First-principles data

## adsorbate-free Cu(111), C atom (in C10H14CuO4; bonded to 3 H and C; one of 4 alike) of the adsorbed product of the step Cu(acac)2 → Cu(acac)* + acac*, coverage 1.14 per nm²
RPBE ΔSCF on r2SCAN+rVV10 geometries results
remark: its lab check passed, but had no case like this; the product may have lower forms; the hole is probably overscreened in this small cell
C 1s binding energy (referenced to the Fermi level, calibrated to one measured line): 284.86 eV